Computed values

Crystal	Space group	Case	Functional	Remark	Result
InGaZnO4 (space group R3m) doped with 1.4×10²¹ cm⁻³ Nb on 11.1% of the Zn sites	-	gallium and zinc occupying different crystal layers, neutral dopant superlattice, r2SCAN cell parameters of the undoped host, SOC excluded	LAK on r²SCAN geometries	not checked against measurements; the Fermi level is uncertain	Fermi level above the conduction band edge 1.296 eV
amorphous In-Ga-Zn oxide (In:Ga:Zn = 1:3:6)	-	Ga atom (bonded to 4 O; to 5 O without the defect; 2.60 Å from the defect) at an O vacancy (charge 0; the missing O was bonded to 1 Ga and 3 Zn; nearest metals Zn at 1.5 Å, Zn at 1.6 Å, Zn at 1.9 Å, Ga at 2.6 Å and Zn at 3.1 Å)	r2SCAN	such values missed their lab check; a learned potential made the glass; includes a lasting rearrangement of the glass	quadrupole coupling C_Q of ⁷¹Ga 26.3 MHz; field-gradient asymmetry η 0.07
amorphous HfO2 with 6.7 OH per 100 Å² of surface	-	reaction Hf(NMe2)4 → HfC8H24N4(H)* (in which the surface's O-H bond parts, with what it took from the surface in brackets; Hf(NMe2)4 = tetrakis(dimethylamido)hafnium) at a full inhibitor layer of hexamethyldisilazane (bound by SiMe3(NHSiMe3) + H* → SiC3H9* + SiC3H11N; 2.5 per nm²), 1.19 nm² supercell	optB88-vdW//r²SCAN+rVV10	not checked against measurements; one patch of a glass that a learned potential made	transition-state energy (relative to the separated reactants) -0.74 eV; activation barrier (from the adsorbed state) 0.33 eV; shift of the transition-state energy by the inhibitor (inhibited less uninhibited surface, each at its best site) 1.54 eV
amorphous InGaZnO_x (In/Ga/Zn molar ratio 1/3/2)	-	O atom (bonded to 1 In, 2 Ga and 1 Zn; 3.38 Å from the defect) at interstitial H (charge -1; as a hydroxyl; nearest metals Ga at 2.4 Å, Zn at 2.7 Å, Ga at 2.9 Å, In at 3.1 Å and In at 3.2 Å)	r2SCAN	not checked against measurements; a learned potential made the glass; metals trap two of the electrons, and in HSE06 such forms are almost never as stable as charge +1; includes a lasting rearrangement of the glass; without the cell's charged background, about 0.2 eV higher per unit of positive charge; with the core hole its sign may differ	initial-state O 1s binding-energy shift (relative to its element's mean in the defect-free film) -0.20 eV; initial-state O 1s binding-energy shift (relative to the same atom without the defect) 0.07 eV
cluster of 3 Pt atoms on the 2×1-reconstructed Si(100) surface with one H adsorbed on each dimer atom	-	minimum-energy geometry found, adsorbate–surface reaction allowed	r²SCAN+rVV10	may include a change of the surface itself; it reacts with the surface, and a lower structure may well be missing	shortest Pt-Pt distance within the cluster 2.67 Å; shortest distance to a surface H atom 1.77 Å; net Bader charge on the cluster -3.76 e; net Hirshfeld spin moment on the cluster 0.0 μB; adhesion energy against the free cluster frozen in this shape (positive if bound) 11.92 eV
the gas-phase dissociative electron attachment e⁻ + Mo(NtBu)(NH2) → Mo(NtBu)⁻ + NH2	-	-	PBE0-D3(BJ)//ωB97X-D3(BJ)	not checked against measurements	thermochemical threshold energy at 0 K 3.33 eV
Ge migration along the Σ9 (221)[1-10] symmetrical tilt grain boundary in fcc Au	-	-	r2SCAN	this method missed its lab check; may depend on the cell's width	activation energy in the easiest direction minus the bulk's -0.17 eV; activation energy in the easiest direction minus the bulk's, plus the segregation energy -0.51 eV
pyrrole adsorbed on amorphous Si3N4 with 4.3 NH2 and 4.3 NH per nm²	-	molecular adsorption, coverage 0.86 nm⁻²	r²SCAN+rVV10	not checked against measurements; one small patch, and a learned potential made the glass; the surface is metastable, as it has a lower form	adsorption energy (negative if bound) -0.79 eV
MgO	-	titanium at the magnesium position (Ti_Mg), global-minimum configuration found for each charge state	r2SCAN	not checked against measurements	relaxation volume (charge 0) 3.8 Å³
free-standing (010) slab of polar orthorhombic (Pca21) ZrO2 with 6 cation layers	-	c-axis polarization, 1 H2O added to each side of the slab, in-plane cell area 27 Å²	r²SCAN+rVV10	not checked against measurements	mean bond length of OH bound to 2 cations (at the surface) 2.12 Å; mean Bader charge of OH bound to 2 cations (at the surface) -0.67 e
a-SiO2 functionalized with OH at 4.1 groups/nm²	-	C atom (in C3H7AlO; bonded to 3 H and C; one of 2 alike) of the adsorbed product of the step O-H* + O-AlMe(OiPr)* → (O)2Al(OiPr)* + CH4 (earlier: AlMe2(OiPr) monomer binds at O-H and loses Me as CH4), coverage = 0.69/nm2	r²SCAN on r²SCAN+rVV10 geometries	one small patch, and a learned potential made the glass; the surface is metastable, as it has a lower form; the product may have lower forms	Bader charge of C (ground state) 0.03 e; Bader charge of C (with the core hole, counting its charge) -1.12 e; adsorbate's gain of Bader electrons with the core hole (which overstates the charge transfer) 0.06; range of the initial-state C 1s shifts over the like atoms (highest less lowest) 0.26 eV
theta-CuAl2	I4/mcm	Ru on Al's site	PBEsol	not checked against measurements	change in formation energy at a hydrostatic volume change of -1.5% -63 meV; change in formation energy at a hydrostatic volume change of +1.5% 62 meV; change in formation energy at -2% biaxial strain in the (001) plane 23 meV; change in formation energy at +2% biaxial strain in the (001) plane -114 meV; change in formation energy at -1% strain under uniaxial stress along [100] 1 meV; change in formation energy at +1% strain under uniaxial stress along [100] -20 meV
SiF3N(CH3)2* ⟶ SiF2N(CH3)2* + F* at the Si-terminated (011) facet of PtSi (lattice constants b < a < c)	-	-	rev-vdW-DF2	this method missed its lab check	activation barrier from the adsorbed reactant 0.42 eV; energy of the transition state relative to the gas-phase reactant -0.39 eV
otherwise H-covered 4H-SiC(0001)	-	reaction PH2* → PH* + H* (decomposition of an adsorbed fragment; the group's H moves to a surface Si atom that is two bonds from its site) at two neighbouring top atoms (Si-PH2 and bare Si), 0.98 nm² surface cell	transition-state theory on ωB97M-V//r²SCAN+rVV10 with a CCSD(T) cluster correction	r2SCAN+rVV10 missed its lab check on barriers	log10 of the rate constant of crossing the barrier in s⁻¹ (1100 °C) 11.0; log10 of the rate constant of crossing the barrier in s⁻¹ (1350 °C) 11.3; log10 of the rate constant of crossing the barrier in s⁻¹ (1600 °C) 11.5
gaseous ReF⁻	-	sextet, anion of: rhenium monofluoride	ωB97X-D3(BJ)	-	Hirshfeld charge on the Re atom -0.58 e; Hirshfeld charge on the F atom -0.42 e; Hirshfeld spin population on the Re atom 4.85; Hirshfeld spin population on the F atom 0.15
Cl/Al(110) with 6.7 Cl atoms nm⁻² adsorbed on the originally clean surface	-	removal of one surface atom as AlCl3(g), 0.90 nm² surface cell	RPBE//r²SCAN+rVV10	not checked against measurements; an upper bound	removal energy (at the easiest site found, with any ligands taken from the surface) 0.52 eV
alpha-Al2O3	R-3c	lead at the aluminum position (Pb_Al)	r²SCAN with HSE06 band edges	this method missed its lab check on levels	zero phonon line (hole capture at charge 0) 4.11 eV; relaxation energy (hole capture at charge 0) 1.25 eV; mean phonon energy (hole capture at charge 0) 75 meV; lower bound on the Huang Rhys factor (hole capture at charge 0) 16.7; classical barrier to nonradiative capture (hole capture at charge 0) 1.64 eV; emission width at 300 K (hole capture at charge 0) 0.76 eV
Al(CH2CHCH2)(N(CH3)2)2 on the Al/Co-terminated CoAl(110) surface	-	-	optB88-vdW//rev-vdW-DF2	the same calculation in rev-vdW-DF2 missed its lab check on binding energies; the program warned about an electronic state	harmonic free energy of adsorption at 10 Pa (200 °C) -1.58 eV; harmonic free energy of adsorption at 10 Pa (300 °C) -1.20 eV; harmonic free energy of adsorption at 10 Pa (400 °C) -0.83 eV
bare Cu(100)	-	ordered monolayer of the phosphonic acid C4H11O3P (R-PO(OH)2 → RPO3H* + ½ H2, R = butyl), 4.51 molecules per nm², 2 per cell	rev-vdW-DF2	-	number of gauche bonds in the tails 0 per cell; mean number of bonds to the surface 3 per molecule; mean bond length from the molecule's O to the surface's Cu 2.12 Å
amorphous InGaZnO4 (a-InGaZnO4)	-	O atom (of a hydroxyl; neighbours Ga at 1.89 Å (which has 4 O), Zn at 2.03 Å (4 O); H at 0.984 Å; 0.98 Å from the defect) at interstitial H (charge +1; as a hydroxyl; nearest metals Ga at 2.3 Å, Ga at 2.4 Å, Zn at 2.6 Å, Zn at 2.6 Å and Ga at 2.9 Å), convolved with a 1 eV broadening function, energies calibrated on the observed peak of ZnO	LAK with a full core hole on r²SCAN geometries	not checked against measurements; a learned potential made the glass	peak cross-section of the O K-edge absorption (1st of 3 peaks) 1.32 Mb; peak cross-section of the O K-edge absorption (2nd of 3 peaks) 1.27 Mb; peak cross-section of the O K-edge absorption (3rd of 3 peaks) 0.44 Mb
SiCl3I* → SiCl3* + I* step on ruthenium/silicon-terminated CsCl-type RuSi(110)	-	-	harmonic transition-state theory on RPBE//rev-vdW-DF2	the reactant is unbound in this method, so this means little	log10 of the forward rate constant in s⁻¹ (200 °C) 6.0; log10 of the forward rate constant in s⁻¹ (300 °C) 7.2; log10 of the forward rate constant in s⁻¹ (400 °C) 8.0
surface decomposition of CH3OH* to CH3O* + H* on the Si termination of TaSi2(10-12)	-	-	harmonic transition-state theory on RPBE//rev-vdW-DF2	the surface itself rearranges	log10 of the forward rate constant in s⁻¹ (200 °C) 7.7; log10 of the forward rate constant in s⁻¹ (300 °C) 8.7; log10 of the forward rate constant in s⁻¹ (400 °C) 9.4; log10 of the backward rate constant in s⁻¹ (300 °C, per site at unit coverages) 0.2; log10 of the reaction probability per collision from the gas (300 °C) -7.9
adsorbed NH + adsorbed O → adsorbed OH + adsorbed N over Mo(321)	-	-	optB88-vdW//rev-vdW-DF2	the same calculation in rev-vdW-DF2 missed its lab check	activation barrier from the separately adsorbed reactants 0.91 eV
pair of neutral F and Mo atoms in vacuum	-	lowest state found, impact parameter b = 0, vs. Ecm	scalar-relativistic r²SCAN	not checked against measurements	distance of closest approach (at 1000 eV) 0.4551 Å; distance of closest approach (at 3000 eV) 0.2976 Å
gas-phase reaction Ti(NMe2)4 + SiH4 → TiH(NMe2)3 + SiH3(NMe2)	-	-	PBE0-D3(BJ)	not checked against measurements	reaction enthalpy at 298 K 56.3 kJ/mol; reaction entropy at 298 K and 1 bar 28 J/(mol K)
S substituting for Si at the coincidence interface of B20 CoSi(001) with Ta-terminated WC-type TaN(0001)	-	1 solute per 1.54 nm², 8:21 surface unit cell match, twist angle 0°, TaN strain -0.5% and -1.5%	r2SCAN	this method missed its lab check; an idealized interface, with no sites tried inside the TaN; the host has moments that may be an artifact; the interface was relaxed in a higher electronic state; the conductor would break within itself first	Rice-Wang change in the work of separation per solute atom (negative if embrittling) (solute on the CoSi fracture surface) -0.61 eV; change in the work of separation per area (solute on the CoSi fracture surface) -0.06 J/m²
CH2OH* → CH2* + OH* on Co/Si-terminated CoSi(100)	-	-	harmonic transition-state theory on rev-vdW-DF2	this method missed its lab check on barriers	log10 of the forward rate constant in s⁻¹ (200 °C) 12.2; log10 of the forward rate constant in s⁻¹ (300 °C) 12.4; log10 of the forward rate constant in s⁻¹ (400 °C) 12.6; log10 of the backward rate constant in s⁻¹ (300 °C, per site at unit coverages) 3.2
gas-phase reaction SiHCl3 + HCOOH → SiCl3OCHO + H2	-	-	r²SCAN-D4//ωB97X-D3(BJ)	-	reaction enthalpy at 298 K -77.2 kJ/mol
amorphous InGaZnO_x (In/Ga/Zn molar ratio 2/1/1)	-	O atom (of a hydroxyl; neighbours Ga at 2.02 Å (which has 3 O), In at 2.19 Å (5 O), In at 2.29 Å (7 O); H at 1.043 Å; 1.04 Å from the defect) at interstitial H (charge -1; as a hydroxyl; nearest metals Ga at 2.4 Å, In at 2.7 Å, In at 2.7 Å, In at 2.8 Å and In at 2.8 Å)	r2SCAN	not checked against measurements; a learned potential made the glass; metals trap two of the electrons, and in HSE06 such forms are almost never as stable as charge +1; without the cell's charged background, about 0.2 eV higher per unit of positive charge; with the core hole its sign may differ	initial-state O 1s binding-energy shift (relative to its element's mean in the defect-free film) 0.29 eV; initial-state O 1s binding-energy shift (relative to the same atom without the defect) 0.56 eV
MFM capacitor at V = 0 (film: Pca21 Hf0.5Zr0.5O2 (001), both electrodes: W (110))	-	8 cation planes thick, ordered alloy, bcc W strained to fit the film, abrupt single-domain model, polarization counted from cubic fluorite, with 1 O removed for each outermost cation at its top interface, polarized toward the top interface	PBEsol with a finer k-mesh on r²SCAN+rVV10 geometries	the same calculation in HSE06 missed its lab check	electron barrier (interface that the polarization points away from) 1.17 eV; electron barrier (interface that the polarization points toward) 0.39 eV; hole barrier (interface that the polarization points away from) 2.84 eV; hole barrier (interface that the polarization points toward) 3.61 eV
short-circuited metal-ferroelectric-metal capacitor of P4mm PbTiO3(001) with SrO-terminated SrRuO3(001) as the metal	-	13 cation planes thick, ending in TiO2, cubic perovskite SrRuO3 strained to fit the film, abrupt single-domain model, polarity named as it started	TASK on r²SCAN+rVV10 geometries	the same calculation in HSE06 missed its lab check; the film lost most of its polarization as it relaxed; sensitive to spin	electron barrier (interface that the polarization points away from) 1.22 eV; electron barrier (interface that the polarization points toward) 0.63 eV; hole barrier (interface that the polarization points away from) 1.15 eV; hole barrier (interface that the polarization points toward) 1.74 eV
O-enriched TiN(001)/a-ZrO2/TiN(001) stack (+5.2 O/nm²)	-	the stack's interface 2	LAK	one small model of the interface; the same calculation in HSE06 failed its lab check on electron barriers	hole barrier from the Fermi level to the oxide's VBM 2.48 eV